DFT-PBEsol predicts that the (0001) facet of Mo6V3Mg2N12 in #162 has a work function φ of 2.5 eV.